compound & space group & system & theory & result \\
\hline
threefold O beside Sn and Ti in HfO2 at Δμ(O) = −3 eV & - & - & VASP (PBEsol, Makov-Payne) & trap depth Et for the first electron 0.763 eV; optical depth of the first trapped electron 1.36 eV; correlation energy (U) 0.0122 eV; binding energy -0.0128 eV \\
ScTaNi2P2 (scandium tantalum nickel phosphide) & #31 & - & r2SCAN meta-GGA & atomic volume 13.2 Å3/atom \\
LaRhS (lanthanum rhodium sulfide) & #198 & - & GGA-PBE & net magnetization 0.00 μB per atom \\
ScHf2Po3Te3 & #162 & (0001) face & r²SCAN+rVV10 & electron work function 5.40 eV \\
beryllium-doped GaAs with a dopant concentration of 10^19.4 cm⁻³, annealed at 400 °C after growth at 750 °C, an anion share of 0.5 and a hydrogen partial pressure of 10^−1 bar & - & - & HSE (33% exact exchange) defect energies in mass action & log10 p (cm^-3) 19.40; supersaturation expressed as a chemical potential difference -0.202 eV \\
Ga2SnO4Cl2 & #12 & - & r²SCAN+rVV10 & electron DOS mass 0.38 m_e; lightest principal electron mass 0.31 m_e; effective electron mass mn* in the direction of largest mass 0.49 m_e; interband spacing to the next-higher band at the electron band edge 3.05 eV; valence-band DOS effective mass 17.78 m_e; smallest principal effective mass of holes 6.43 m_e \\
K2ZnGe2O6 & #20 & - & r2SCAN meta-GGA & ρ_calc 3.78 g/cc; formation energy with respect to competing phases -18 meV per atom; cohesive energy per atom 4.45 eV atom⁻¹ \\
CH4 bound to the Ca atom in the +2% strained MgO(001) surface & - & - & PySCF (PBE0-D3 in an embedded cluster) & binding energy 0.153 eV \\